HSE06 run on interstitial H near the orthorhombic HfO2(100)/amorphous SiO2 interface, amorphous SiO2 layer, 1.9 Å away from interface 1, bonded to 1 oxygen when the charge is +1 and to 1 silicon when it is -1 (remark: one site in one model; the H stays a proton, with its electrons on the stack's own atoms; this method missed its lab check) finished: one third of the trace of the 177Hf hyperfine tensor A, atom with the most spin, charge state 0 = 377.8 MHz